{"formula": "PbPt2O4", "sg": "P-1", "case": "r2SCAN-optimized geometry with lattice parameters a < b < c", "xc": "r²SCAN + spin-orbit coupling", "mean Fermi velocity v_F [×10⁵ m/s]": 3.41}
{"formula": "SrCu2Sb2", "sg": "P4/nmm", "case": "r2SCAN structure", "xc": "PBEsol", "mean Fermi velocity v_F [×10⁵ m/s]": 8.27}
{"formula": "β-NbPd3", "sg": "Pmmn", "case": "r2SCAN structure, axes c < a < b", "xc": "r²SCAN + spin-orbit coupling", "mean Fermi velocity v_F [×10⁵ m/s]": 3.98}
{"formula": "LiMgPdSb", "sg": "F-43m", "case": "r2SCAN-relaxed structure", "xc": "HSE06", "remark": "the lattice has imaginary phonons at 295 K in one or more functionals", "mean Fermi velocity v_F [×10⁵ m/s]": 6.68}
{"formula": "NaZn4Sb3", "sg": "P63/mmc", "case": "r2SCAN structure", "xc": "r2SCAN", "remark": "its Fermi surface is small, so slight doping could change this greatly; it has a gap, or nearly one, in some functional, so may be no metal", "mean Fermi velocity v_F [×10⁵ m/s]": 4.42}
{"formula": "W3NiB3", "sg": "Cmcm", "case": "r2SCAN-optimized geometry with lattice parameters a < b < c", "xc": "HSE06", "mean Fermi velocity v_F [×10⁵ m/s]": 6.44}
{"formula": "LiCaPb", "sg": "P-6m2", "case": "r2SCAN structure", "xc": "LAK", "mean Fermi velocity v_F [×10⁵ m/s]": 5.02}
{"formula": "NiAs-type lanthanum monoiodide", "case": "r2SCAN-relaxed structure", "xc": "r2SCAN", "remark": "the structure isn't fully relaxed; without dispersion, so weakly bound layers or chains may lie too far apart", "mean Fermi velocity v_F [×10⁵ m/s]": 4.78}
{"formula": "HfNi4As2", "sg": "P42/mnm", "case": "r2SCAN structure", "xc": "LAK", "mean Fermi velocity v_F [×10⁵ m/s]": 2.90}
{"formula": "K3Au5Tl", "sg": "Imma", "case": "structure optimized with r2SCAN, axes chosen so that b > c > a", "xc": "LAK", "mean Fermi velocity v_F [×10⁵ m/s]": 5.22}
{"formula": "vanadium aluminum carbide MAX phase", "case": "r2SCAN-relaxed structure", "xc": "LAK", "mean Fermi velocity v_F [×10⁵ m/s]": 4.07}
{"formula": "KAg2", "sg": "P63/mmc", "case": "r2SCAN-relaxed structure", "xc": "LAK", "mean Fermi velocity v_F [×10⁵ m/s]": 8.86}
{"formula": "Ta2Si (ditantalum silicide)", "sg": "I4/mcm", "case": "r2SCAN-relaxed structure", "xc": "PBEsol", "mean Fermi velocity v_F [×10⁵ m/s]": 4.12}
{"formula": "Ni2Si (dinickel silicide)", "sg": "Pnma", "case": "DFT-r2SCAN optimised structure, b_0 < a_0 < c_0", "xc": "LAK", "mean Fermi velocity v_F [×10⁵ m/s]": 4.52}
{"formula": "ZrBr (zirconium monobromide)", "sg": "R-3m", "case": "r2SCAN-relaxed structure", "xc": "r2SCAN", "remark": "without dispersion, so weakly bound layers or chains may lie too far apart; its Fermi surface is small, so slight doping could change this greatly; it has a gap, or nearly one, in some functional, so may be no metal", "mean Fermi velocity v_F [×10⁵ m/s]": 1.67}
{"formula": "LaPd2Ga2", "sg": "P4/nmm", "case": "r2SCAN-relaxed structure", "xc": "PBEsol", "remark": "a lower, magnetic state may exist", "mean Fermi velocity v_F [×10⁵ m/s]": 4.79}